As6 Ge5 O25 (R-3c, No. 167) was studied in r2SCAN+rVV10, where its shear modulus equals 44 GPa and its Young's modulus equals 108 GPa. Al1 Bi1 Pd2 (P4/nmm, No. 129) was studied in r2SCAN meta-GGA, where its shear modulus equals 33 GPa and its Young's modulus equals 88 GPa. Within r2SCAN meta-GGA, Hf1 Li6 N6 Zr2 (P-31m, No. 162) is found to have a shear modulus of 124 GPa and a Young's modulus of 289 GPa. La2ScAlO6 (P21/c) was studied in r2SCAN meta-GGA, where its shear modulus equals 97 GPa and its Young's modulus equals 246 GPa.